Computed values

GGA-PBEsol gives M'-TaYO$_{4}$ [P2/c] (+2% biaxial strain parallel to (010), zero out-of-plane strain) a harmonic average of the effective mass of holes over crystal directions of 2.198 m_e.